First-principles data

low-density a-InGaZnO$_4$ model with ρ = 5.24 g·cm⁻³, Zn atom (bonded to 4 O; 3.54 Å from the defect) at an O vacancy (charge +2; the missing O was bonded to 2 In and 1 Zn; nearest metals In at 2.0 Å, In at 2.1 Å, Zn at 2.3 Å, Ga at 3.1 Å and Zn at 3.2 Å); r2SCAN (remark: such values missed their lab check; a learned potential made the glass; includes a lasting rearrangement of the glass); ⁶⁷Zn C_Q 20.6 MHz; electric-field-gradient (EFG) asymmetry η 0.61